glassy MgAl2O4, reaction Mg-O + H2O → Mg-OH + H-O of one molecule with one Mg-O bond, at one 2.08 Å bond picked as typical, with the attacked Mg bonded to 5 O, and the leaving O to 1 Al and 3 Mg at angles of 89°, 109° and 128° to the bond, before the molecule comes | r²SCAN+rVV10 (remark: a learned potential made the glass) | net Bader charge of the magnesium atom under attack 1.69 e | q_Bader(leaving O) -1.64 e